Computed values

Sr2AlIn3S8 (No. 6) by PBE → energy of mixing from SrIn2S4 and SrAl2S4 in the Cccm structure 8.472 meV/atom
SrAlInS4 (No. 40) by WC (remark: doubtful: it includes the strain energy of another functional's geometry) → energy of mixing from SrIn2S4 and SrAl2S4 in the Cccm structure 5.775 meV/atom